First-principles data

O at the Σ11 STGB (boundary plane (332), tilt axis [1-10]) in fcc Cu, 0.83 solute atoms per nm² by RPBE (remark: the same calculation in r2SCAN missed its lab check) → E_seg at the most stable site (reference: most stable site in bulk Cu, negative = bound) -0.84 eV